At the r2SCAN level, HfAuNiZn (space group F-43m) shows a density of states within about 0.2 eV of the Fermi energy of 0.571 states/eV per atom and a mean magnitude of the group velocity on the Fermi surface of 5.443 10⁵ m/s.
According to PBEsol, tetragonal AlNb<sub>2</sub>GaSb<sub>2</sub> (space group P-4m2, #115) has a density of states within about 0.2 eV of the Fermi energy of 0.496 states/eV per atom, an arithmetic mean of the Voigt and Reuss shear moduli of 79.04 GPa, a polycrystalline Young's modulus (Hill) of 196.6 GPa, a single-crystal elastic constant C11 of 190.6 GPa, a single-crystal elastic constant C12 of 112.3 GPa and a single-crystal elastic constant C13 of 81.61 GPa.
At the PBEsol level, TiPdCuAu (space group I-4m2) shows a density of states within about 0.2 eV of the Fermi energy of 0.795 states/eV per atom, a mean magnitude of the group velocity on the Fermi surface of 2.147 10⁵ m/s, a spin polarization near E<sub>F</sub> of 26.85 %, an arithmetic mean of the Voigt and Reuss shear moduli of 52.33 GPa, a polycrystalline Young's modulus (Hill) of 143.3 GPa and a single-crystal elastic constant C11 of 226.8 GPa.
According to PBEsol, tetragonal AgPt<sub>2</sub>Zn (space group I-4m2, #119) (lattice parameters set to RhPt<sub>2</sub>Zn values) has a density of states within about 0.2 eV of the Fermi energy of 0.552 states/eV per atom, a mean magnitude of the group velocity on the Fermi surface of 4.668 10⁵ m/s, a directionally averaged bare plasma frequency of 5.433 eV, an in-plane Drude plasma frequency of 5.114 eV, a c-axis Drude plasma frequency of 6.023 eV and a bulk resistivity × MFP, directional mean of 10.33 10⁻¹⁶ Ω m².
According to r2SCAN, tetragonal Ta<sub>3</sub>Cr (space group P4/mmm, #123) (+2% biaxial strain parallel to (100), zero out-of-plane strain) has a density of states within about 0.2 eV of the Fermi energy of 1.232 states/eV per atom, a mean magnitude of the group velocity on the Fermi surface of 4.108 10⁵ m/s, an energy difference ΔE with respect to the unstrained lattice of 17.26 meV atom⁻¹ and a half-trace of the in-plane stress tensor (compression negative) of 8.209 GPa.
At the r2SCAN level, rhombohedral BaPd<sub>2</sub>Ge (space group R-3m, #166) shows a density of states within about 0.2 eV of the Fermi energy of 0.573 states/eV per atom, a directionally averaged bare plasma frequency of 5.774 eV, an in-plane Drude plasma frequency of 6.980 eV, a c-axis Drude plasma frequency of 1.606 eV, a bulk resistivity × MFP, directional mean of 11.87 10⁻¹⁶ Ω m² and a (ρλ)_ab of 8.180 10⁻¹⁶ Ω m².
According to HSE06, tetragonal HfNiAg (space group I4mm, #107) has a density of states within about 0.2 eV of the Fermi energy of 0.263 states/eV per atom and a mean magnitude of the group velocity on the Fermi surface of 6.574 10⁵ m/s.
At the rev-vdW-DF2 level, trigonal Y<sub>2</sub>Pt<sub>3</sub>PdSi<sub>2</sub> (space group P3m1, #156) shows a density of states within about 0.2 eV of the Fermi energy of 0.440 states/eV per atom.
According to rSCAN, YW2Si2C (space group P4/mmm) has a density of states within about 0.2 eV of the Fermi energy of 0.382 states/eV per atom.
According to r²SCAN+rVV10, rhombohedral InPbTe (space group R-3m, #166) (lattice parameters set to InGeTe values) has a density of states within about 0.2 eV of the Fermi energy of 0.177 states/eV per atom.
At the LDA (VWN) level, hexagonal hafnium ditelluride (space group P6<sub>3</sub>mc, #186) (external pressure of 1.5 GPa) shows a density of states within about 0.2 eV of the Fermi energy of 0.312 states/eV per atom.
At the HSE06 level, tetragonal ScPtCd (space group I4mm, #107) (lattice parameters set to ScPtAu values) shows a density of states within about 0.2 eV of the Fermi energy of 0.215 states/eV per atom and a mean magnitude of the group velocity on the Fermi surface of 7.663 10⁵ m/s.
At the r2SCAN level, hexagonal molybdenum mononitride (space group P6<sub>3</sub>/mmc, #194) ((11-20) in-plane biaxial strain of -1.2%) shows a density of states within about 0.2 eV of the Fermi energy of 0.355 states/eV per atom, an energy difference ΔE with respect to the unstrained lattice of 7.111 meV atom⁻¹ and a half-trace of the in-plane stress tensor (compression negative) of -9.659 GPa.
At the HSE06 level, W2Al (space group I4/mcm) shows a density of states within about 0.2 eV of the Fermi energy of 0.355 states/eV per atom, an arithmetic mean of the Voigt and Reuss shear moduli of 125.5 GPa, a polycrystalline Young's modulus (Hill) of 323.9 GPa, a single-crystal elastic constant C11 of 398.3 GPa, a single-crystal elastic constant C12 of 224.8 GPa and a single-crystal elastic constant C13 of 160.9 GPa.
According to r²SCAN+SOC, ScZr4 (space group I4/m) has a density of states within about 0.2 eV of the Fermi energy of 1.428 states/eV per atom.
According to mBEEF, Ta2PtAl3 (space group R-3m) has a density of states within about 0.2 eV of the Fermi energy of 0.410 states/eV per atom.
According to r2SCAN, tetragonal Au<sub>2</sub>Ag<sub>2</sub>Al (space group I4/mmm, #139) (lattice parameters set to Pd<sub>2</sub>Ag<sub>2</sub>Al values) has a density of states within about 0.2 eV of the Fermi energy of 0.243 states/eV per atom, a directionally averaged bare plasma frequency of 8.207 eV, an in-plane Drude plasma frequency of 8.415 eV, a c-axis Drude plasma frequency of 7.774 eV, a bulk resistivity × MFP, directional mean of 9.834 10⁻¹⁶ Ω m² and a (ρλ)_ab of 9.044 10⁻¹⁶ Ω m².
At the revTPSS level, tetragonal Mo<sub>3</sub>Ru (space group P4/mmm, #123) (lattice parameters set to Ta<sub>3</sub>Ru values) shows a density of states within about 0.2 eV of the Fermi energy of 1.288 states/eV per atom and a mean magnitude of the group velocity on the Fermi surface of 3.094 10⁵ m/s.
According to r²SCAN-L, monoclinic AgAuS<sub>2</sub> (space group C2/m, #12) (+2% uniaxial deformation along [100]) has a density of states within about 0.2 eV of the Fermi energy of 0.093 states/eV per atom.
At the r2SCAN level, cubic RhCoP (space group F-43m, #216) shows a density of states within about 0.2 eV of the Fermi energy of 0.394 states/eV per atom and a mean magnitude of the group velocity on the Fermi surface of 6.748 10⁵ m/s.
According to HSE06, cubic ZrPdNiSn (space group F-43m, #216) has a density of states within about 0.2 eV of the Fermi energy of 0.329 states/eV per atom, a mean magnitude of the group velocity on the Fermi surface of 5.891 10⁵ m/s, an arithmetic mean of the Voigt and Reuss shear moduli of 39.57 GPa, a polycrystalline Young's modulus (Hill) of 109.6 GPa, a single-crystal elastic constant C11 of 180.2 GPa and a single-crystal elastic constant C12 of 147.2 GPa.
According to BEEF-vdW, tetragonal ZrPd<sub>3</sub> (space group I4/mmm, #139) has a density of states within about 0.2 eV of the Fermi energy of 0.381 states/eV per atom, a mean magnitude of the group velocity on the Fermi surface of 5.060 10⁵ m/s, a directionally averaged bare plasma frequency of 4.354 eV, an in-plane Drude plasma frequency of 4.329 eV, a c-axis Drude plasma frequency of 4.405 eV and a bulk resistivity × MFP, directional mean of 15.79 10⁻¹⁶ Ω m².
At the HSE03 level, cubic HfTa<sub>3</sub>CN<sub>3</sub> (space group Pm-3m, #221) shows a density of states within about 0.2 eV of the Fermi energy of 0.394 states/eV per atom, an arithmetic mean of the Voigt and Reuss shear moduli of 168.8 GPa, a polycrystalline Young's modulus (Hill) of 434.2 GPa, a single-crystal elastic constant C11 of 685.5 GPa, a single-crystal elastic constant C12 of 164.8 GPa and a single-crystal elastic constant C44 of 125.4 GPa.
At the rVV10 level, Hg2Ga2Se3Te (space group R3m) (on the lattice of In2Ga2Se3Te) shows a density of states within about 0.2 eV of the Fermi energy of 0.482 states/eV per atom.
According to WC, hexagonal Mo<sub>2</sub>CuC (space group P6<sub>3</sub>/mmc, #194) (lattice parameters set to Nb<sub>2</sub>CuC values) has a density of states within about 0.2 eV of the Fermi energy of 0.586 states/eV per atom.
According to LDA, TiS2 (space group P63mc) (+0.8% biaxial strain in the (0001) plane) has a density of states within about 0.2 eV of the Fermi energy of 0.252 states/eV per atom, an energy difference ΔE with respect to the unstrained lattice of 1.212 meV atom⁻¹ and a half-trace of the in-plane stress tensor (compression negative) of 1.447 GPa.
At the vdW-DF-cx level, Pd5Ni (space group P4/mmm) shows a density of states within about 0.2 eV of the Fermi energy of 1.771 states/eV per atom, a spin polarization near E<sub>F</sub> of -35.65 % and a largest atomic spin magnetic moment of 0.870 μB.
At the PBEsol+D3 level, orthorhombic Cu<sub>2</sub>In (space group Cmcm, #63) shows a density of states within about 0.2 eV of the Fermi energy of 0.279 states/eV per atom.
According to HISS, tetragonal TaNbW<sub>6</sub> (space group P4/mmm, #123) has a density of states within about 0.2 eV of the Fermi energy of 0.284 states/eV per atom.
According to PBEsol, hexagonal cobalt monoboride (space group P6<sub>3</sub>/mmc, #194) has a density of states within about 0.2 eV of the Fermi energy of 0.195 states/eV per atom, a mean magnitude of the group velocity on the Fermi surface of 5.373 10⁵ m/s, an arithmetic mean of the Voigt and Reuss shear moduli of 145.5 GPa, a polycrystalline Young's modulus (Hill) of 376.3 GPa, a single-crystal elastic constant C11 of 481.4 GPa and a single-crystal elastic constant C12 of 206.8 GPa.
According to LDA, tetragonal Sc<sub>5</sub>Co<sub>4</sub>Ni (space group P4/mmm, #123) has a density of states within about 0.2 eV of the Fermi energy of 0.665 states/eV per atom and a largest atomic spin magnetic moment of 0.003 μB.
At the mBEEF level, hexagonal Ta<sub>2</sub>P<sub>3</sub> (space group P-6m2, #187) shows a density of states within about 0.2 eV of the Fermi energy of 0.633 states/eV per atom.